hybrid DFT (HSE06) predicts that a Si(Zr)-Nb(Zr) pair in m-ZrO2 (charge -1, spin 1, about C1 symmetry, nucleus: Zr with 7 O at 2.07 to 2.26 Å, 3.45 Å from the atom with the most spin) (remark: hardly checked against measurements for such a metal; the isotropic part lacks core polarization) has a b(⁹¹Zr) (axial hf coupling, A∥ = a + 2b) of -0.24 MHz. r2SCAN on HSE06 geometries gives an O(i)-Si(Hf) pair in ordered Hf0.5Zr0.5O2 [Pc] (polar orthorhombic phase, Hf and Zr in alternate (001) planes, charge -1, spin 1/2, about C1 symmetry, nucleus: Zr with 8 O at 2.10 to 2.39 Å, 2.14 Å from the atom with the most spin) (remark: this charge is never the stable one; the isotropic part lacks core polarization; in a test radical the isotropic part was over 25% off the all-electron value) a b(⁹¹Zr) (axial hf coupling, A∥ = a + 2b) of -0.45 MHz.